First-principles data

- Ga₃ScN₄ in P3m1: DFT-r2SCAN computed direct gap Eg^dir 2.56 eV
- Be₃Co in Fm3̄m: DFT-r2SCAN compression modulus 155 GPa
- ScZn₂LiS₄ in P3m1, compare: mixture: RPBE against the same mixture relaxed again E_RPBE(compound) − E_RPBE(competing-phase mixture) 28 meV per atom
- Zn₃Cu₃PdCo in R3m: DFT-r2SCAN density ρ 9.09 g/cm3, signed distance to the hull of all other phases (positive above) 73 meV per atom, cohesive energy (E_coh) 3.25 eV/atom, D(EF) 0.27 per eV per atom